Simulation summary

## N2H4 adsorbed on Ru(0001) precovered with 1 ML H in fcc hollows, adsorbed as the whole molecule, 0.99 per square nanometre
r2SCAN+rVV10 results
total Bader charge summed over the adsorbate atoms, net of nuclear charge: 0.20 e
adsorbate-induced work function change: -0.59 eV